SnGe3 (R-3m, rhombohedral), neutral Ge-on-Sn antisite, 32-site supercell
functional: SCAN+rVV10
density of states within about 0.4 eV of the Fermi level: 0.070 states/eV per atom

Sn4As3Se (Cmmm, orthorhombic)
functional: optPBE-vdW
density of states within about 0.4 eV of the Fermi level: 0.451 states/eV per atom

In3B3P5As (P3m1), Ge substituting for In (site 2 of 3), 1 in 9
functional: PBEsol
density of states within about 0.4 eV of the Fermi level: 0.221 states/eV per atom

Hf3S5Te (P3m1), Se substituting for Te, 1 in 4
functional: HISS
remark: doubtful
density of states within about 0.4 eV of the Fermi level: 0.086 states/eV per atom

La4SnSbSe2 (P2/m, monoclinic), neutral La vacancy (next to 1 Sb, 3 Se and 2 Sn), 32-site supercell
functional: r²SCAN+D3(BJ)+SOC
density of states within about 0.4 eV of the Fermi level: 0.346 states/eV per atom

Pd3S4 (Fd-3m, cubic), neutral Pd self-interstitial, 56-site supercell
functional: PBEsol
density of states within about 0.4 eV of the Fermi level: 0.433 states/eV per atom

Cu3AlS4 (I-42m, tetragonal)
functional: PBEsol
density of states within about 0.4 eV of the Fermi level: 0.596 states/eV per atom

MoIr4Cu3Al4 (C2, monoclinic)
functional: PBEsol
density of states within about 0.4 eV of the Fermi level: 0.493 states/eV per atom
shear modulus (Hill average): 82.06 GPa
Young's modulus (Hill average): 218.0 GPa
Poisson's ratio (Hill average): 0.329
longitudinal speed of sound in a polycrystal: 5.212 km/s
transverse speed of sound in a polycrystal: 2.634 km/s

Pd3In (Pm-3m), Nb substituting for In, 1 in 8
functional: PBEsol
density of states within about 0.4 eV of the Fermi level: 0.643 states/eV per atom

Sc2ZnN (Cmcm, orthorhombic)
functional: EV93
density of states within about 0.4 eV of the Fermi level: 0.513 states/eV per atom

BaMgAg2In (I-4m2, tetragonal), substitutional Cs on the Ba site, 1-in-5 replacement
functional: r2SCAN
density of states within about 0.4 eV of the Fermi level: 0.529 states/eV per atom

CaYNi4Si4 (Cmmm, orthorhombic), substitutional Pd on the Ni site, 1-in-12 replacement
functional: HSE06
density of states within about 0.4 eV of the Fermi level: 0.420 states/eV per atom

SiSn (P2/m)
functional: vdW-DF2
density of states within about 0.4 eV of the Fermi level: 0.144 states/eV per atom

RhZn7 (Fm-3m, cubic), neutral Rh-on-Zn antisite (next to 12 Zn), 32-site supercell
functional: HSE06
density of states within about 0.4 eV of the Fermi level: 0.305 states/eV per atom

TaIr17Al54 (R3m)
functional: HSE06
density of states within about 0.4 eV of the Fermi level: 0.134 states/eV per atom

Hf4Ga2S (P-1)
functional: r2SCAN
density of states within about 0.4 eV of the Fermi level: 0.544 states/eV per atom

HfZr2PtTe8 (P3m1, trigonal), substitutional Sb on the Te site (site 3 of 8), 1-in-32 replacement
functional: GAM
density of states within about 0.4 eV of the Fermi level: 0.301 states/eV per atom

Zr3TaW8 (P3m1)
functional: r²SCAN+SOC
density of states within about 0.4 eV of the Fermi level: 0.527 states/eV per atom

Mg6In8Ga (R-3, rhombohedral)
functional: HSE12
density of states within about 0.4 eV of the Fermi level: 0.340 states/eV per atom

Hf3Ir5B2 (P4/mbm, tetragonal), substitutional Pd on the Ir site (12-fold site), 5% Pd doping
functional: PBEsol
density of states within about 0.4 eV of the Fermi level: 0.358 states/eV per atom

Nb3WS8 (Cm)
functional: rev-vdW-DF2
density of states within about 0.4 eV of the Fermi level: 0.557 states/eV per atom

Nb3MoS7Se (R3m, rhombohedral), neutral Se self-interstitial, 36-site supercell
functional: r²SCAN+SOC
density of states within about 0.4 eV of the Fermi level: 0.542 states/eV per atom

Pb2CdSnTe4 (P4mm), Bi substituting for Te (next to 1 Cd, 1 Pb and 4 Sn), 1 in 16
functional: vdW-DF2
density of states within about 0.4 eV of the Fermi level: 0.254 states/eV per atom

Y2Ir3Zn (R-3m, rhombohedral)
functional: BLYP
density of states within about 0.4 eV of the Fermi level: 0.686 states/eV per atom

Nb2S (C2/m), Cl substituting for S (site 1 of 2), 1 in 12
functional: HSE06
density of states within about 0.4 eV of the Fermi level: 0.439 states/eV per atom

Sr7Bi3O2 (I4/mmm)
functional: r2SCAN
remark: doubtful
density of states within about 0.4 eV of the Fermi level: 0.426 states/eV per atom

Ti2VMoC4 (R3m, rhombohedral)
functional: HSE06
density of states within about 0.4 eV of the Fermi level: 0.327 states/eV per atom

NbMo3S6Se2 (Pm, monoclinic), substitutional As on the Se site (next to 1 Mo and 2 Nb), 1-in-4 replacement
functional: r²SCAN+D3(BJ)
density of states within about 0.4 eV of the Fermi level: 0.289 states/eV per atom

HfZr3Rh4Cu4Zn4 (I222)
functional: SG4
density of states within about 0.4 eV of the Fermi level: 0.598 states/eV per atom

Ag6InGa8 (R-3, rhombohedral), neutral Ag-on-Ga antisite (9-fold site), 30-site supercell
functional: r²SCAN+rVV10
remark: doubtful
density of states within about 0.4 eV of the Fermi level: 0.275 states/eV per atom

tetragonal FeSi2
functional: vdW-DF3-opt2
density of states within about 0.4 eV of the Fermi level: 0.423 states/eV per atom

Ti8Al2C3N3 (P3m1, trigonal), substitutional O on the N site (site 2 of 3), 16.7% O doping
functional: HISS
density of states within about 0.4 eV of the Fermi level: 0.285 states/eV per atom